First-principles data

Within AM05, Mn9Cu3CN2 in P-3m1 (remark: doubtful: it includes the strain energy of another functional's geometry) is found to have a Mn3CuN–Mn3CuC mixing energy (Pm-3m endmembers as reference) of -3.258 meV/atom.